First-principles data

At the HSE06 level, the (10-1) facet of cesium yttrium molybdenum oxide (CsYMo2O8) [P2/c, monoclinic] (outermost layer a half-occupied layer of O, subsurface O, from the bulk band edges) shows an IP of 8.51 eV.
According to HSE06, C on Si's site next to interstitial O in β-Si3N4 [P63/m] (remark: C_Si–O_i(-4) can rearrange into a lower defect; some electrons of C_Si–O_i(-4) may be the host's own; C_Si–O_i(-4) may not be converged; C_Si–O_i can rearrange into a lower defect) has a trap level Et − Ev (2−/4−) of 5.29 eV and a trap depth Ec − Et (2−/4−) of 0.48 eV.